DFT-r2SCAN predicts that NbReS4 (P-6m2) has a magnetization M of 0.08 μ_B/atom.
DFT-PBE predicts that tetragonal RuZrBa2O6 (P4/mmm) (remark: doubtful) has a magnetization M of 0.21 μ_B/atom.
DFT-PBEsol predicts that monoclinic Au2Ni5 (C2/m) (-2% isotropic strain within the (001) plane) has a magnetization M of 0.39 μ_B/atom.
DFT-PBE predicts that tetragonal Fe4La2Si3Sb (P4mm) has a magnetization M of 0.00 μ_B/atom.